First-principles data

La4CuTe3 (space group #65) by r2SCAN+rVV10 => average QTAIM charge of La 1.47 e, average QTAIM charge of Cu -1.63 e, average QTAIM charge of Te -1.41 e
NdAu2Al2 (space group #129) by r2SCAN => average QTAIM charge of Nd 1.62 e, average QTAIM charge of Au -2.45 e, average QTAIM charge of Al 1.64 e